Calculated properties

Formula, System, Method, Remark, "Formation energy (against Al(s), HCl(g) and H2(g)) [eV]", Change in adsorption energy from the clean surface (positive if weaker) [eV]
AlCl2 adsorbed on Ir(111) with a precoverage of 4.8 AlCl nm⁻², slab area 1.03 × 10⁻¹⁴ cm² per cell, rev-vdW-DF2, this method missed its lab check on clean surfaces, -4.27, -0.11